Simulation summary

tetragonal HfZr2Pt4Bi4 intermetallic (space group I-42m), +3.38% [100]/[001] shear strain by GGA-PBEsol => energy difference ΔE with respect to the unstrained lattice 3.891 meV atom⁻¹, shearing stress 1.529 GPa